thermal ALD of Ir on Ir(111) from Ir(hfac)(CO)2, then CH3CH2I, then H2, doses: 10 Pa for 2 s then 100 Pa for 10 s then 100 Pa for 10 s, with 5 s purges, hfac: hexafluoroacetylacetonate; a mean-field microkinetic model on r2SCAN+rVV10//rev-vdW-DF2 (worse than guessing on published processes) (remark: this model missed its lab check; the model has no sink for the precursor's carbon, so any that stays limits growth; no growth of Ir, with solid C favoured; that may be false, as this functional puts deposition too far uphill); net Ir growth per cycle (100 °C): 0.00 atoms/nm²